Mg₂TaPt₃Sb₃ (Cc), 121Sb Mössbauer spectrum
functional: r²SCAN
average isomer shift relative to InSb: 1.93 mm/s